First-principles data

Compound	Case	Method	Seebeck coefficient at 600 K (doping 1e+18 per cm³) [μV/K]	Seebeck coefficient at 600 K (doping 1e+19 per cm³) [μV/K]
cubic indium(III) nitride	conduction-band electrons	HSE06 + SOC	-222	-89